Computed values

At the r2SCAN+U level, Mn₂AlO₂F₃ (Cm, #8) shows a crystal density of 3.96 g cm⁻³ and an energy above the lowest-energy combination of other phases of 69 meV atom⁻¹.